Computed values

According to DFT (PBEsol), Tl2MnSnCl6(11-20) surface (R-3, #148) (7.4 Å thick) (remark: not the ground state) has a magnetic moment of 0.50 μB per atom.
According to GAM, the (11-20) surface of RuNi2Cu (R3m) (6.4 Å film) (remark: doubtful) has a magnetic moment of 0.55 μB per atom.